Q: What does PBEsol (partly with r2SCAN force constants) + T-matrix and Boltzmann transport give for substitutional Sb on the Ga site (Sb_Ga) in rhombohedral ZnInGaO4 (space group R3m) (ordered model, charge +2, no free-carrier scattering, 1e20 defects/cm³, averaged over directions) (remark: the same calculation in r2SCAN missed its lab check on dopants that give free carriers; the defect's scattering is probably a little low; the real, disordered material conducts heat much less well)?
A: The phonon thermal conductivity at room temperature with mean free paths limited to 20 nm by boundary scattering is 4.84 W m-1 K-1, the phonon thermal conductivity at room temperature with mean free paths limited to 100 nm by boundary scattering is 8.40 W m-1 K-1 and the phonon thermal conductivity at room temperature with mean free paths limited to 1000 nm by boundary scattering is 14.3 W m-1 K-1.

Task: estimate the r2SCAN ΔSCF on r2SCAN+rVV10 geometries result for a C atom (bonded to 3 H and N; one of 8 alike) of intact adsorbed Zr(NMe2)4 on bare NiAl(110) (coverage 1.08 per nm²) (remark: its lab check passed, but had no case like this).
Answer: Fermi-referenced C 1s XPS binding energy calibrated to a single measured peak 285.34 eV

Q: What does r2SCAN + harmonic transition-state theory give for a regular Si-O bond near the interface of SiO2 on the polar faces of Al0.25Ga0.75N (1.6 Å into the amorphous SiO2 from interface 1, the metal face, (0001), of Al0.25Ga0.75N against SiO2, total charge 0, reaction: Si-O + H2 → Si-H + H-O) (remark: one path at one site in one model; may include a change elsewhere in the stack; only H's modes are counted, with one too many at the saddle; no tunnelling; not checked against measurements)?
A: The deuterium kinetic isotope effect (kH/kD) on the forward rate constant at 125 °C is 0.7, the deuterium kinetic isotope effect (kH/kD) on the forward rate constant at 400 °C is 0.9, the kH/kD for the reverse reaction at 125 °C is 1.5 and the kH/kD for the reverse reaction at 400 °C is 1.2.

Q: What does r2SCAN give for orthorhombic TiSi2 (space group Fddd) (C54 structure, axes b < a < c, in compression along [001], other stresses relaxed) (remark: past the first instability in r2SCAN)?
A: The strain perpendicular to both the compression axis and [100] at 16% axial shortening is 9.6 %, the strain perpendicular to both the compression axis and [100] at 16.6% axial shortening is 10.8 % and the strain perpendicular to both the compression axis and [100] at 18% axial shortening is 14.2 %.

Q: What does r2SCAN+rVV10 give for a slab model of the orthorhombic Pca21 Hf0.5Zr0.5O2 (100) surface (free-standing, 6 cation layers) (polar axis c, Hf and Zr in alternate planes, with 2 × (O replaced by NH) on each face per 26 Å² cell) (remark: not checked against measurements)?
A: The avg. bond length (cation layer no. 1 from the +P surface) is 2.076 angstrom, the avg. bond length (cation layer no. 2 from the +P surface) is 2.137 angstrom, the avg. bond length (cation layer no. 3 from the +P surface) is 2.135 angstrom, the avg. bond length (cation layer no. 4 from the +P surface) is 2.135 angstrom, the avg. bond length (cation layer no. 5 from the +P surface) is 2.138 angstrom and the avg. bond length (cation layer no. 6 from the +P surface) is 2.072 angstrom.

Q: What does r2SCAN-D4/SMD//B3LYP-D4 give for hydrolytic Si–N scission mediated by aqueous HF in a SiF3-NHSiH3 cluster representing silicon nitride (3 further explicit waters, etchant at 1 mol/L, an alternative to the lowest path found, associative path) (remark: this method missed its lab check; rough, as a constrained structure stands in for a saddle; ωB97M-V's Si-N barriers are far below those from measured etch rates)?
A: The overall free-energy barrier ΔG‡ (25 °C, largest climb from the reactants or any earlier minimum) is 71.1 kJ/mol.

Task: estimate the r2SCAN+rVV10 result for the etch step *Hf + *NH2 + HF(g) → *Hf-F + NH3(g) (HF turning NH2 into NH3) on aminated m-HfO2(001) (3.8 bridging NH2/nm², 3.8 bridging OH/nm²) (1.06 nm² cell) (remark: the surface is metastable, as it has a lower form).
Answer: ΔZPE_ads (before reaction) 0.07 eV and ΔZPE of reaction (separated reactants → separated products) 0.00 eV

Q: What does HISS give for Os on Ge's site in diamond-cubic Ge (space group Fd-3m) (net spin 0 μB at charge 0 and 1 μB at charge -1) (remark: such values missed their lab check)?
A: The vertical photoionisation energy for electron release from charge state -1 is 0.27 eV, the vertical luminescence energy for valence-band hole capture, initial defect charge -1 is 0.79 eV and the vertical photoionisation energy for hole release from charge state 0 is 1.04 eV.

Q: What does r2SCAN+rVV10 give for the reaction Hf(NMe2)4 → C8H23HfN4* + H* (by C-H scission; Hf(NMe2)4 = tetrakis(dimethylamido)hafnium) at a full inhibitor layer of CF3COOH (bound by CF3COOH → C2O2F3* + ½ H2; 6.1 per nm²) on clean Cu(111) surface (1.48 nm² cell) (remark: a surface atom is drawn up, over an unknown barrier; an unconfirmed saddle; the inhibitors move aside, over an unknown barrier)?
A: The d(C–H) of the reacting pair at the TS is 1.60 angstrom, the d(H–Cu) of the reacting pair at the TS is 1.78 angstrom and the d(C–Cu) of the reacting pair at the TS is 3.37 angstrom.

Q: What does r2SCAN+rVV10 give for CF4/Si(111):H, with each top-layer Si bonded to a single H (coverage 0.87 per nm², intact)?
A: The q_ads (Bader, net) is -0.02 e and the change in vacuum level on adsorption is -0.02 eV.

Q: What does LDA give for charge-compensated Y-doped tetragonal HfO2 (P42/nmc) with Y on 12.5% of cation sites and vacancies on 3.12% of O sites (clamped to the polar phase's (111) plane at +2% biaxial strain, in its own lowest orientation, one quasi-random Hf28Y4O62 cell) (remark: the same calculation in r2SCAN+rVV10 missed its lab check; the tetragonal cell is distorted, and is tetragonal only on average)?
A: The mean static dielectric constant at fixed strain is 36.9, the zero-frequency out-of-plane permittivity, strain-clamped, with the fourfold axis roughly 55° from the film normal is 27.1, the lowest principal static κ at fixed strain is 24.9, the ε2^S (static, ε1^S ≤ ε2^S ≤ ε3^S, principal values) is 30.7 and the highest principal static relative permittivity at constant strain is 54.9.

Q: What does r2SCAN+rVV10 give for polar Pca2₁ Hf0.5Zr0.5O2 containing Ni on 9.38% of cation sites together with compensating O-site vacancies on 4.69% of O sites (stress-free, one quasi-random Zr15Hf14Ni3O61 cell, single domain, axis 1 the long one and 3 along the polarization as counted from fluorite) (remark: not checked against measurements)?
A: The piezoelectric strain coefficient d33 is -2.4 pm/V, the piezoelectric strain coefficient d31 is 1.3 pm/V, the piezoelectric strain coefficient d32 is -2.3 pm/V, the piezoelectric strain coefficient d15 is 1.6 pm/V, the piezoelectric strain coefficient d24 is 15.2 pm/V and the clamped-film piezoelectric coefficient d33,f along c is -2.83 pm/V.

Task: estimate the LAK on r2SCAN geometries result for an In atom (neighbours O at 2.14, 2.16, 2.17, 2.26 and 2.29 Å; H at 1.88 Å; nearest metal Zn at 3.18 Å; 1.88 Å from the defect) at an O vacancy holding two H (charge 0; as two H on metals; the missing O was bonded to 2 In and 1 Ga; nearest metals Ga at 1.8 Å, In at 2.1 Å, In at 2.4 Å, Ga at 3.4 Å and Zn at 3.5 Å) in amorphous In-Ga-Zn oxide (In:Ga:Zn = 3:1:2) (remark: such values missed their lab check, which had only other elements; a learned potential made the glass).
Answer: C_Q(¹¹⁵In) 162 MHz and quadrupolar asymmetry parameter ηQ 0.65

Task: estimate the r2SCAN+rVV10 result for Al:HfO2 in the non-polar Pbcn phase, with Al on 6.25% of cation sites and compensating V_O on 1.56% of O sites (clamped to the polar phase's (001) plane at -1% biaxial strain, in its own lowest orientation, one quasi-random Hf30Al2O63 cell) (remark: not checked against measurements).
Answer: shortest pseudocubic lattice parameter 4.948 angstrom, second-longest pseudocubic lattice parameter 5.171 angstrom and longest pseudocubic lattice parameter 5.601 angstrom

Q: What does rev-vdW-DF2 give for an ordered monolayer of the amine C4H11N (R-NH2 → RNH2*, R = butyl) on bare Ru(0001) surface (3.97 molecules per nm², 1 per cell) (remark: this kind of calculation missed its lab check; such changes were mostly too negative)?
A: The ΔΦ is -2.71 eV.

Q: What does transition-state theory on r2SCAN-D4//PBE0-D3(BJ) give for the gas-phase reaction SeCl2 + NH3 → SeCl(NH2) + HCl (remark: not checked against measurements; the saddle lies below the separated products; the barrier from the reactants' complex may be much higher)?
A: The lg(k′/s⁻¹) at 200 °C and 100 Pa coreactant partial pressure, pseudo-first-order is 2.6, the lg(k′/s⁻¹) at 300 °C and 100 Pa coreactant partial pressure, pseudo-first-order is 2.6 and the lg(k′/s⁻¹) at 400 °C and 100 Pa coreactant partial pressure, pseudo-first-order is 2.6.

Task: estimate the r2SCAN+rVV10 result for polar Pca2₁ Hf0.5Zr0.5O2 containing Er on 12.5% of cation sites together with compensating O-site vacancies on 3.12% of O sites (stress-free, one quasi-random Hf14Zr14Er4O62 cell, single domain, axis 1 the long one and 3 along the polarization as counted from fluorite) (remark: not checked against measurements).
Answer: elastic constant C44 74 GPa, elastic constant C55 64 GPa and elastic constant C66 100 GPa

Task: estimate the ωB97M-V/SMD//B3LYP-D4 result for aqueous Si(BH3⁻)(SiH3)(OH)-H (before any attack on the bond shown by the dash) (remark: continuum solvation is poor at so high a charge).
Answer: Wiberg bond order between the central Si and the leaving H 0.88, q_IAO(central Si) 0.83 e, leaving-hydrogen IAO charge -0.21 e, ε_HOMO -8.387 eV and LUMO energy (may be a diffuse state) 0.977 eV

Task: estimate the LC-ωPBE-D3(BJ)/SMD//B3LYP-D4 result for the Ga-As bond-breaking step in wet etching of GaAs (modeled by the Ga(OH)2(H2O)-AsH2 cluster) by liquid water (2 further explicit waters, in pure water, hydrolysis) (remark: this method missed its lab check; includes the metal's uptake of water; the metal may hold too few waters).
Answer: ΔG(separated reactants → reactant complex) at 25 °C 1.2 kJ/mol, Gibbs free energy change from the isolated reactants to the first transition state, which involves hydrogen transfer, at 25 °C 65.0 kJ/mol, Gibbs energy of the reaction intermediate referenced to the infinitely separated reactants (bond still intact, nothing newly coordinated to the metal except water, 25 °C) 16.5 kJ/mol and Gibbs free energy of the product complex relative to the separated reactants at 25 °C 7.3 kJ/mol

Q: What does DD-RSH-CAM give for substitutional As on the Ca site (As_Ca) in cubic CaF2 (space group Fm-3m) (remark: the host's gap may be too wide)?
A: The charge-state transition level (-3/-4) referenced to the VBM is 10.74 eV and the charge-state transition level (-3/-4) under the CBM is 2.60 eV.

Task: estimate the r2SCAN-D4//PBE0-D3(BJ) result for the gas-phase reaction Zr(OMe)4(NMe3) → Zr(OMe)4 + NMe3 (remark: not checked against measurements).
Answer: enthalpy of bond dissociation at 298 K 67.9 kJ/mol

Task: estimate the PBE0-D3(BJ)/SMD//B3LYP-D4 with 12 explicit outer waters result for the reaction [B(OH)4]⁻ + H4SiO4 ⇌ [B(H3SiO4)(OH)3]⁻ + H2O in aqueous solution (ligand, in any protonation state: silicate) (remark: not checked against measurements, and ωB97M-V/SMD's mean absolute error on binding constants is 1.8 log units).
Answer: logarithm of the equilibrium constant (log_10 K) at 25 °C 1.1

Task: estimate the r2SCAN+rVV10 result for zinc blende Al0.75Sc0.25N with Lu on 8.33% of the cation sites (stress-free, one quasi-random Al32Sc12Lu4N48 cell) (remark: not checked against measurements).
Answer: lattice constant a 4.549 angstrom

Task: estimate the a collision-limit estimate on ωB97M(2)//PBE0-D3(BJ) with Lindemann falloff result for the gas-phase reaction HCOOH → COOH + H (remark: not checked against measurements).
Answer: log10 of the upper-bound first-order rate constant (s⁻¹) at 300 °C under 100 Pa of N2 -23.6